{"formula": "Cl atom loss on electron ionization of gaseous Hf(SiCl3)Cl3 leaving a rearranged Hf(SiCl3)Cl2⁺ cation and 2 free electrons", "xc": "PBE0-D3(BJ)//ωB97X-D3(BJ)", "remark": "not checked against measurements", "minimum energy thermochemically required for the reaction at 0 K [eV]": 11.50}
{"formula": "one Ag atom on free-standing single-layer h-BN with a tetravacancy (one N and its three neighbours) having 6 H-terminated rim atoms, one H each", "xc": "r²SCAN+rVV10", "remark": "this method missed its lab check", "E_ads at the most favorable site, referenced to the isolated atom, positive for binding [eV]": 0.39, "penetration transition-state energy vs. free atom [eV]": 0.78, "energy of the Ag atom at its global minimum site, bulk Ag as reference [eV]": 2.78, "relative energy of the pass-through transition state (zero: Ag atom in its bulk) [eV]": 3.94, "relative energy of the deepest site (zero: adatom on pristine sheet) [eV]": -0.09, "ΔE_TS for passing through the sheet (ref. adatom on pristine sheet) [eV]": 1.07}